First-principles data

When a Ga atom (bonded to 4 O at 1.83 to 1.88 Å) (the higher in coupling of 2 such) in amorphous ternary oxide containing indium and gallium in a mole ratio of 1 to 5 (undefected host, quenched structure no. 6) is calculated with r²SCAN (remark: such values missed their lab check; a learned potential made the glass), the quadrupole coupling C_Q of ⁷¹Ga is 17.3 MHz and the field-gradient asymmetry η is 0.06.
When a Ga atom (bonded to 5 O; 3.24 Å from the defect) at an O vacancy with one H 2.8 Å away (charge -1; as H on metal; the missing O was bonded to 3 Ga; the metals nearest to the vacant site are Ga at 1.5 Å, Ga at 1.6 Å, Ga at 2.3 Å, Ga at 2.9 Å and Ga at 3.1 Å) in amorphous ternary oxide containing gallium and zinc in a mole ratio of 5 to 1 is calculated with HSE06 on r2SCAN geometries (remark: such values missed their lab check; a learned potential made the glass; metals trap two of the electrons), the quadrupole coupling C_Q of ⁷¹Ga is 20.0 MHz.